Formula; Space group; Case; Method; Strain energy [meV atom⁻¹]; Shear stress [GPa]
GaAlSb2; Pmc21; strained +1.8% in shear between [100] and [010]; MACE-MPA-0 (machine-learned potential); 0.742; 0.443